r²SCAN + spin-orbit coupling predicts that FeCrF₆ [#148] has a magnetic anisotropy constant of -0.11 MJ/m³ and a magnetic anisotropy energy of -0.032 meV per magnetic atom.
G0W0@r²SCAN gives Na2Ti3O7 [P21/m] (on the r2SCAN structure) a calculated least direct gap of 5.11 eV. When it is measured, the optical gap is 3.7 eV (pristine, undoped, UV-vis diffuse reflectance).
r²SCAN + spin-orbit coupling predicts that conduction-band electrons in SiC (silicon carbide) [#186] has a Seebeck coefficient at 900 K (doping 1e+18 per cm³) of -642 μV/K, a Seebeck coefficient at 900 K (doping 1e+19 per cm³) of -444 μV/K, a Seebeck coefficient at 900 K (doping 1e+20 per cm³) of -252 μV/K and a Seebeck coefficient at 900 K (doping 1e+21 per cm³) of -90 μV/K.
r²SCAN + spin-orbit coupling gives Sc₃CrAl₃Si₂ [#189] a magnetic anisotropy constant of 0.015 MJ/m³ and a magnetic anisotropy energy of 0.014 meV per magnetic atom.